DFT results

C16H16CdN6O8 (P-1) by r2SCAN+rVV10 → in-plane effective electron mass m*_e,∥ 12 mₑ, m*_DOS (electrons) 11 mₑ, conduction band effective density of states N_c at room temperature 8.7e+20 cm⁻³, energy of the next conduction band above the lowest one 0.17 eV, m_h 25 mₑ, in-plane hole effective mass 23 mₑ
Li₂AcPuF₈ (I4̄) by r²SCAN → magnitude of the Pu spin magnetic moment with spin-orbit coupling 4.33 μB, total spin magnetic moment with spin-orbit coupling 4.88 μB per formula unit
V₆WRu₅ (Cmmm) by r²SCAN → volume 14 Å³ per atom
Li₆O(AsO₄)Br (F4̄3m) by r²SCAN → avg. Bader charge (Li) 0.90 e, avg. Bader charge (As) 2.78 e, avg. Bader charge (O) -1.45 e, avg. Bader charge (Br) -0.89 e
TlAg₂AlF₆ (R3̄) by r²SCAN → avg. Bader charge (Tl) 0.90 e, avg. Bader charge (Ag) 0.78 e, avg. Bader charge (Al) 2.63 e, avg. Bader charge (F) -0.85 e
Rb2TeBr2Cl4 (I4/m) by r2SCAN+rVV10 → avg. Bader charge (Rb) 0.88 e, avg. Bader charge (Te) 1.69 e, avg. Bader charge (Br) -0.52 e, avg. Bader charge (Cl) -0.60 e
Ba5Bi2OTe (P4/mmm) by r2SCAN+rVV10 → m*_DOS (electrons) 0.32 mₑ, conduction band effective density of states N_c at room temperature 4.6e+18 cm⁻³, energy of the next conduction band above the lowest one 0.23 eV, m_h 0.30 mₑ, density of states effective mass of holes 0.78 mₑ, effective density of states in the valence band at room temperature 1.7e+19 cm⁻³
NaIn₂VCl₆ (Pnnm) by r2SCAN+U+rVV10 → avg. Bader charge (Na) 0.88 e, avg. Bader charge (In) 0.84 e, avg. Bader charge (V) 1.79 e, avg. Bader charge (Cl) -0.72 e
C4H7NO6P2S2 (P-1) by r2SCAN+rVV10 → CBM effective mass 5.30 mₑ
Zr2Zn3Al (P63/mmc) by r²SCAN → avg. Bader charge (Zr) 1.10 e, avg. Bader charge (Zn) -0.86 e, avg. Bader charge (Al) 0.37 e
Mg5Rh6Zn (Immm) by r²SCAN → mean Mg Bader volume 5.1 Å³, mean Rh Bader volume 22.8 Å³, mean Zn Bader volume 11.6 Å³
Mn₃O₅F (C2/m) by r2SCAN+U → bulk modulus B_0 205 GPa
RbK₃Na₂I₆ (C2/m) by r2SCAN+rVV10 → E_hull 21 meV atom⁻¹, energy of cohesion 2.82 eV atom⁻¹, crystallographic density D_x 3.45 g cm⁻³, energy of formation including the spin-orbit interaction -1.587 eV atom⁻¹
Ba₂CaAu₄Ge₃ (P4̄m2) by r²SCAN → reflectivity at 450 nm 53 %, reflectivity at 550 nm 55 %, reflectivity at 633 nm 53 %, reflectivity at 650 nm 52 %
LiY₅Mo₂O₁₂ (Cm) by r2SCAN+U → CBM effective mass 17.00 mₑ
diopside (calcium magnesium disilicate) (C2/c) by HSE → calculated band gap 7.0 eV
YNi₂Cu₁₀ (Fmmm) by r²SCAN → real dielectric function ε_1(633 nm) -7.8, imaginary dielectric function ε_2(633 nm) 17
TaVW₁₄ (Cmmm) by r²SCAN → plasma frequency ω_p 6.54 eV, rms electron group velocity at E_F 8.68 ×10⁵ m/s, figure of merit ρ_0λ 10.8 ×10⁻¹⁶ Ω m², minimum unscreened plasma frequency 6.42 eV, maximum plasma frequency 6.62 eV, resistivity scaling figure of merit ρλ for the best axis 10.5 ×10⁻¹⁶ Ω m²
HgPbP14 (Pnma) by r²SCAN → d_NN(P–P) 2.19 Å, minimum Hg–P interatomic distance 2.53 Å, minimum Pb–P interatomic distance 2.78 Å
La2Ni2Ga3Sn (Cmmm) by r²SCAN → plasma frequency ω_p 4.02 eV, rms electron group velocity at E_F 4.71 ×10⁵ m/s, figure of merit ρ_0λ 15.1 ×10⁻¹⁶ Ω m², minimum unscreened plasma frequency 1.63 eV, maximum plasma frequency 4.83 eV, resistivity scaling figure of merit ρλ for the best axis 10.2 ×10⁻¹⁶ Ω m²
Ba₂FeScO₅ (P2₁/m) by r2SCAN+U → principal EFG component V_zz at the Fe site -5.59 ×10²¹ V/m², quadrupole asymmetry parameter for iron 0.31, principal EFG component V_zz at the Sc site 4.92 ×10²¹ V/m², quadrupole asymmetry parameter for scandium 0.08, magnitude of e²qQ/h at the Sc site 26.2 MHz, highest Sc NQR frequency 5.60 MHz
Na₂Mn₂OSe₂ (I4/mmm) by r²SCAN → ⟨μ_spin(Mn)⟩ including induced moments 5 μB
AgPH₂S₄ (P1) by r²SCAN → avg. Bader charge (Ag) 0.46 e, avg. Bader charge (P) 1.74 e, avg. Bader charge (H) 0.05 e, avg. Bader charge (S) -0.57 e
Li₂BaTiSe₄ (I4̄2m) by r2SCAN+rVV10 shifted to the HSE06 gap → static refractive index n(0) 2.38, electronic part of the relative permittivity (ε_el) 5.67, index of refraction at 589 nm 2.60, double refraction at long wavelengths 0.005, birefringence Δn at 589 nm 0.030, optical absorption edge at 1 μm⁻¹ (direct transitions only) 2.58 eV